Task: estimate the r2SCAN result for monoclinic TlSbF4 (space group C2).
Answer: formation energy -2.35 eV atom⁻¹

Task: estimate the r2SCAN+SOC result for cubic CaLaGa4 (space group F-43m).
Answer: formation energy -0.55 eV atom⁻¹

Task: estimate the HSE06 result for hexagonal dicobalt germanide (Co2Ge) (space group P-62m) (remark: doubtful: the cell isn't fully relaxed).
Answer: formation energy -0.09 eV atom⁻¹

Q: What does PBEsol give for Ba2SrMgTe4 (space group P2/m)?
A: The formation energy is -1.47 eV atom⁻¹.

Q: What does r2SCAN give for trigonal CVMo (space group P3m1)?
A: The formation energy is -0.35 eV atom⁻¹.

Task: estimate the LAK result for cubic MnRhAgSn (space group F-43m).
Answer: formation energy -0.14 eV atom⁻¹

Task: estimate the SevenNet-l3i5 (machine-learned potential) result for CrS2 (space group Pa-3) (remark: doubtful: it includes the strain energy of another functional's geometry).
Answer: formation energy -0.52 eV atom⁻¹

Task: estimate the HSE06 result for Ti4CrMoPt2 (space group P4/mmm) (remark: doubtful: a missing or small moment may come from starting with too little spin, or none).
Answer: formation energy -0.52 eV atom⁻¹

Task: estimate the r2SCAN+rVV10 result for monoclinic magnesium molybdate (MgMoO4) (space group C2/c).
Answer: formation energy -2.49 eV atom⁻¹
In the lab, MgMoO4 (C2/m) shows a formation enthalpy of -329.9 kcal/mol (298 K).

Task: estimate the r2SCAN+rVV10 result for tetragonal TiNb4Mo5 (space group P4/mmm) (remark: doubtful: it includes the strain energy of another functional's geometry).
Answer: formation energy -0.09 eV atom⁻¹

Task: estimate the HSE06 result for TiNb2Sn (space group P42/mmc).
Answer: formation energy -0.27 eV atom⁻¹

Task: estimate the r2SCAN result for orthorhombic BaSr5ZrO8 (space group Immm).
Answer: formation energy -3.16 eV atom⁻¹

Q: What does rSCAN give for hexagonal IrNi3Si2 (space group P-6m2) (remark: doubtful: it includes the strain energy of another functional's geometry)?
A: The formation energy is -0.43 eV atom⁻¹.

Task: estimate the PBEsol result for hexagonal Nb2Cu3Ir (space group P63/mmc).
Answer: formation energy -0.08 eV atom⁻¹

Q: What does MS-PBEl give for orthorhombic Mo2Co5Rh (space group Amm2) (remark: doubtful: it includes the strain energy of another functional's geometry)?
A: The formation energy is -0.04 eV atom⁻¹.

Q: What does HSE06 give for trigonal RbCaSbCl6 (space group P312)?
A: The formation energy is -1.72 eV atom⁻¹.

Task: estimate the HSE06 result for RbCd4Bi3 (space group P4/mmm) (remark: doubtful: it includes the strain energy of another functional's geometry).
Answer: formation energy -0.17 eV atom⁻¹

Q: What does BEEF-vdW give for monoclinic Fe7Ni (space group P2/m) (remark: doubtful: it includes the strain energy of another functional's geometry)?
A: The formation energy is 0.02 eV atom⁻¹.

Q: What does HSE06 give for trigonal RbLiAg2Te2 (space group P-3m1)?
A: The formation energy is -0.72 eV atom⁻¹.

Q: What does MS-B86bl give for TaNiSi2 (space group Cmcm) (remark: doubtful: it relaxed to a cell whose proportions differ from the given one's by over 8%)?
A: The formation energy is -0.26 eV atom⁻¹.

Task: estimate the MACE-MPA-0 (machine-learned potential) result for TaNbCo6 (space group Pmm2).
Answer: formation energy -0.13 eV atom⁻¹

Q: What does r2SCAN give for monoclinic TiTaNb2W4 (space group C2/m)?
A: The formation energy is -0.03 eV atom⁻¹.

Q: What does PET-OMAD-S (machine-learned potential) give for tetragonal NaGaS2 (space group I-42d)?
A: The formation energy is -0.97 eV atom⁻¹.

Q: What does PBEsol+D3(BJ) give for trigonal CsCaBiBr6 (space group P-31c) (remark: doubtful: it includes the strain energy of another functional's geometry)?
A: The formation energy is -1.83 eV atom⁻¹.

Q: What does PBEsol give for orthorhombic Li2ScInS4 (space group P2221)?
A: The formation energy is -1.26 eV atom⁻¹.

Q: What does r2SCAN give for Cs2La2SSe3 (space group P3m1)?
A: The formation energy is -2.12 eV atom⁻¹.

Q: What does r2SCAN give for tetragonal LaO2 (space group I41/amd) (remark: doubtful: a missing or small moment may come from starting with too little spin, or none)?
A: The formation energy is -2.65 eV atom⁻¹.

Task: estimate the PBEsol result for trigonal NaLiNb2Te4 (space group P-3m1).
Answer: formation energy -0.67 eV atom⁻¹

Q: What does optPBE-vdW give for tetragonal Sr2HfPbSe6 (space group P4mm)?
A: The formation energy is -1.04 eV atom⁻¹.

Q: What does vdW-DF-C09 give for rhombohedral ZnIn2GeO6 (space group R3) (remark: doubtful: it includes the strain energy of another functional's geometry)?
A: The formation energy is -1.69 eV atom⁻¹.

Task: estimate the RPA@PBEsol result for Cu7Ag (space group Fm-3m) (remark: doubtful: it includes the strain energy of another functional's geometry).
Answer: formation energy 0.06 eV atom⁻¹

Q: What does PBEsol give for tetragonal BeSnSi2As4 (space group I-4)?
A: The formation energy is 0.08 eV atom⁻¹.